monoclinic HfO2, (S_O–In_Hf) defect complex, charge +1, on the O site with 3 Hf at 2.04 to 2.14 Å by r2SCAN meta-GGA (remark: such values missed their lab check, which had only other elements) -> defect-induced change in the 4f binding energy of one hafnium atom 2.9 Å from the center of the defect (initial-state model, relative to the perfect crystal) 0.37 eV, defect-induced change in the 4f binding energy of one hafnium atom 3.0 Å from the center of the defect (initial-state model, relative to the perfect crystal) 0.28 eV, defect-induced change in the 4f binding energy of one hafnium atom 3.2 Å from the center of the defect (initial-state model, relative to the perfect crystal) 0.31 eV, defect-induced change in the 4f binding energy of one hafnium atom 5.4 Å from the center of the defect (initial-state model, relative to the perfect crystal) 0.40 eV
HfZrO4 (Pc), C on O's site next to W on Hf's site, polar orthorhombic phase, Hf and Zr in alternate (001) planes, charge -2, on the O site with 2 Hf at 2.13 to 2.25 Å and 2 Zr at 2.13 to 2.26 Å by r2SCAN meta-GGA (remark: such values missed their lab check, which had only other elements; the frozen core may make Hf's shifts 10 to 20% too large) -> defect-induced change in the 4f binding energy of one hafnium atom 2.6 Å from the center of the defect (initial-state model, relative to the perfect crystal) -0.57 eV, defect-induced change in the 4f binding energy of one hafnium atom 3.8 Å from the center of the defect (initial-state model, relative to the perfect crystal) -0.51 eV